DFT results

1. HfIrAl<sub>5</sub> intermetallic (P4/mmm), neutral iridium-on-aluminum antisite (Ir<sub>Al</sub>) (11-fold site), supercell size: 56 atoms: optB88-vdW density of states within about 0.4 eV of the Fermi energy 0.320 states/eV per atom
2. titanium cobalt germanide (TiCoGe) (Pnma): r2SCAN meta-GGA E<sub>f</sub> -0.57 eV/atom
3. magnesium zinc oxide (Mg<sub>4</sub>Zn<sub>3</sub>O<sub>7</sub>) (R3), neutral missing zinc atom (v<sub>Zn</sub>), pure-element reservoirs, 28-atom supercell: optB88-vdW (remark: doubtful: it includes the strain energy of another functional's geometry) defect formation enthalpy ΔH<sub>f</sub> 5.10 eV
4. PtNi<sub>5</sub>Al<sub>6</sub> intermetallic (P4/mmm), neutral nickel-on-platinum antisite (Ni<sub>Pt</sub>), pure-element reservoirs, 48-atom supercell: HSE06 hybrid DFT (remark: doubtful: it includes the strain energy of another functional's geometry) defect formation enthalpy ΔH<sub>f</sub> 0.70 eV
5. thallium zirconium bromide (Tl<sub>2</sub>ZrBr<sub>6</sub>) (R-3), niobium-on-zirconium substitution (Nb<sub>Zr</sub>), 1 out of 4: HSE06 hybrid DFT calculated E<sub>LUMO</sub> − E<sub>HOMO</sub> 1.577 eV, total magnetic moment per cell 1 μB, largest single-site spin moment (m<sub>max</sub>) 0.773 μB
6. Au<sub>2</sub>Sn<sub>3</sub> intermetallic (R-3c), (10-11) facet, 11.7 Å thin film: HSEsol+SOC density of states within about 0.2 eV of the Fermi energy 0.401 states/eV per atom
7. Ca<sub>2</sub>Zn<sub>2</sub>AsPH<sub>2</sub> (Cm): GW (G0W0 from PBEsol) calculated electronic band gap 1.66 eV
8. HfPtPd2 (I4/mmm), (100) surface, 7.9 Å film: r2SCAN meta-GGA avg. NN distance r<sub>NN</sub> 2.713 Å, vertical distance between the film's topmost and bottommost nuclei 5.956 Å, shortest interatomic contact 2.674 Å
9. calcium iridium boride (CaIr<sub>2</sub>B<sub>2</sub>), (010)-oriented film, approx. thickness 9 Å, Mg instead of the outermost Ca: HSE06 hybrid DFT density of states within about 0.2 eV of the Fermi energy 0.226 states/eV per atom
10. NbRh<sub>5</sub> intermetallic (Cmmm): PET-OMAD-S (machine-learned potential) K<sub>0</sub> 268 GPa
11. BaSrZnAl (R3m), K substituting for Sr, 1 in 7: HSE06 hybrid DFT density of states within about 0.4 eV of the Fermi energy 0.774 states/eV per atom
12. Ag3SiTe4 (Pmn21), (110) surface, 11.3 Å film: DFT-LDA density of states within about 0.2 eV of the Fermi energy 0.620 states/eV per atom
13. PtAg5 (Pm): EAM (force field) volume per atom 16.5 Å3/atom
14. La<sub>2</sub>In intermetallic (Pnma), (010) facet, 11.1 Å thin film: HSE06 hybrid DFT density of states within about 0.2 eV of the Fermi energy 1.117 states/eV per atom
15. Cu3Al4 (R-3m): PET-OMat-S (machine-learned potential) E<sub>f</sub> -0.12 eV/atom
16. strontium iridium nickel oxide (Sr<sub>2</sub>IrNiO<sub>6</sub>) (I4/m): r2SCAN meta-GGA volume per atom 12.1 Å3/atom
17. potassium lanthanum titanium oxide (KLaTi<sub>2</sub>O<sub>6</sub>) (Amm2): GW (G0W0 from r2SCAN) calculated max. energy gap near E<sub>F</sub> 3.460 eV, calculated E<sub>LUMO</sub> − E<sub>HOMO</sub> 3.460 eV
18. Mg<sub>2</sub>Al<sub>2</sub>S<sub>3</sub>Te<sub>2</sub> (P-3m1): DFT-LDA volume per atom 23.3 Å3/atom
19. Ca<sub>4</sub>Ir<sub>4</sub>RuAu<sub>3</sub> intermetallic (P2/m): DFT (PBEsol) calculated electronic band gap 0.00 eV
20. LaAg4Zn8 (C2/m), neutral Zn interstitial, 26-atom cell: vdW-DF density of states within about 0.4 eV of the Fermi energy 0.359 states/eV per atom
21. iridium diphosphide (IrP<sub>2</sub>) (P2<sub>1</sub>/c), ruthenium-on-iridium substitution (Ru<sub>Ir</sub>), 1 out of 12: r2SCAN+rVV10 ΔE<sub>sub</sub> 0.99 eV
22. discandium carbide (Sc<sub>2</sub>C) (P-3m1), (10-10) facet, 5.7 Å thin film: DFT (PBEsol) density of states within about 0.2 eV of the Fermi energy 1.284 states/eV per atom
23. C15 NbCr<sub>2</sub> (Fd-3m), cadmium-on-niobium substitution (Cd<sub>Nb</sub>), 1 out of 8: DFT (PBEsol) density of states within about 0.4 eV of the Fermi energy 0.925 states/eV per atom
24. CaIn<sub>3</sub> intermetallic (P6<sub>3</sub>/mmc), neutral missing calcium atom (v<sub>Ca</sub>), 24-atom simulation cell, Ca-rich chemical potentials: DFT-LDA (remark: doubtful: it includes the strain energy of another functional's geometry) defect formation enthalpy ΔH<sub>f</sub> 2.23 eV
25. In<sub>8</sub>N<sub>3</sub>As<sub>5</sub> (I-4m2), silicon-on-arsenic substitution (Si<sub>As</sub>) (site 1 of 2), 1 out of 10: HSE06 hybrid DFT density of states within about 0.4 eV of the Fermi energy 0.134 states/eV per atom
26. CrPt<sub>6</sub>Ga intermetallic (P4/mmm), aluminum-on-gallium substitution (Al<sub>Ga</sub>), 1 out of 4: r2SCAN meta-GGA density of states within about 0.4 eV of the Fermi energy 0.884 states/eV per atom, spin polarization near the Fermi level 39.12 %, total magnetic moment per cell 11.89 μB, largest single-site spin moment (m<sub>max</sub>) 3.255 μB
27. hexagonal yttrium(III) oxide (10-11) surface (P-3m1), 22.1 Å thin film: DFT (PBEsol) electron affinity χ 1.29 eV; vs expt.: Y2O3 (Ia-3): electron affinity = 1.84 eV
28. calcium aluminum silicide (Ca<sub>4</sub>Al<sub>3</sub>Si) (Pmm2), zinc-on-silicon substitution (Zn<sub>Si</sub>), 1 out of 4: DFT-LDA (remark: doubtful: it includes the strain energy of another functional's geometry) ΔE<sub>sub</sub> 1.04 eV
29. Mg<sub>6</sub>Rh<sub>2</sub>Pt intermetallic (P-3m1), nickel-on-rhodium substitution (Ni<sub>Rh</sub>), 1 out of 8: MS-PBEl density of states within about 0.4 eV of the Fermi energy 0.340 states/eV per atom
30. sodium cadmium gallium oxide (NaCd<sub>2</sub>GaO<sub>4</sub>) (I-42m), neutral missing sodium atom (v<sub>Na</sub>), supercell size: 40 atoms: DFT (PBEsol) total magnetic moment per cell 0.920 μB, largest single-site spin moment (m<sub>max</sub>) 0.084 μB
31. Nb<sub>2</sub>TeS<sub>2</sub> (Cm): DFT (PBEsol) (remark: doubtful: the cell and its end members may not have kept one structure) excess enthalpy over a mechanical mixture of C2/m Nb<sub>2</sub>Te<sub>3</sub> and C2/m Nb<sub>2</sub>S<sub>3</sub> 64.12 meV atom⁻¹
32. lanthanum cobalt nickel silicide (La<sub>2</sub>Co<sub>3</sub>NiSi<sub>4</sub>) (P-4m2), neutral missing cobalt atom (v<sub>Co</sub>) (site 1 of 3), pure-element reservoirs, 30-atom supercell: DFT (PBEsol) defect formation enthalpy ΔH<sub>f</sub> 1.77 eV